Calculated properties

Crystal & Space group & Method & m_h* (harmonic average over directions) [m_0] \\
\hline
rhombohedral Zn3CdTe3Se & R3m, no. 160 & optB88-vdW & 0.167 \\